Compound	System	Method	Remark	Specific resistance added to the clean boundary's [fΩ m²]	Specific resistance [fΩ m²]	Mean electron reflection probability [%]	Landauer conductance per area [×10¹⁵ S/m²]
O at the (3 -4 0)/(2 -11 10) Σ75 asymmetric GB (52.2°) of fcc Cu	lowest-energy configuration from the search, coverage 2.09 nm⁻²	r2SCAN + Landauer transport	this method missed its lab check on pure metals' clean boundaries; the solute changed the boundary's structure	0.192	0.388	31.2	0.8035
CsCl-type RuAl Σ3 (111)[1-10] symmetric tilt boundary with S replacing Ru	solute coverage of 3.24 nm⁻²	r2SCAN + Landauer transport	this method missed its lab check on pure metals' clean boundaries; may not be converged	0.69	2.19	75.3	0.3431
Ni at the Σ3 (112)[1-10] symmetric tilt grain boundary (coherent twin) in bcc Mo	substituting for Mo, 8.22 solute atoms per nm²	LAK + Landauer transport	the same calculation in r2SCAN missed its lab check on pure metals' clean boundaries; may not be converged	0.168	0.844	49.3	0.5844
CsCl-type NiAl Σ3 (112)[1-10] symmetric tilt boundary with Sn replacing Al	solute coverage of 2.49 nm⁻²	PBEsol + Landauer transport	the same calculation in r2SCAN missed its lab check on pure metals' clean boundaries; may not be converged	0.033	0.314	24.8	0.7897